First-principles data

r²SCAN gives magnesium at the coherent interface between Ir(111) and Ru(0001) (solute coverage 1 atom per 0.77 nm², 1:1 coincidence cell, 0° rotation, Ru strained 0.5% and 0.5%) (remark: not checked against measurements; an idealized interface, with no sites tried inside the Ru; the conductor would break within itself first) an E_seg^FS (solute on the Ru fracture surface vs. substitutional in bulk Ir, negative if bound) of 0.08 eV.

r²SCAN predicts that Ir (fcc) sigma-3 (111)[1-10] symmetric tilt grain boundary containing Ru (one impurity atom per 0.77 nm²) (remark: not checked against measurements) has a surface binding energy of the solute relative to a substitutional site in bulk Ir, negative for binding, for the site inherited from the cleaved boundary of 0.28 eV.

r²SCAN predicts that Si-segregated Ir(111)/Ti(0001) coincidence interface (solute coverage 1 atom per 1.02 nm², 16:13 coincidence cell, 13.9° rotation, Ti strained 2.7% and 2.7%) (remark: not checked against measurements; an idealized interface, with no sites tried inside the Ti; the interface's composition is only metastable; a lower structure may exist; the conductor would break within itself first) has a free-surface segregation energy in iridium, solute on the Ir fracture surface, referenced to a bulk substitutional site (negative if bound) of -0.94 eV.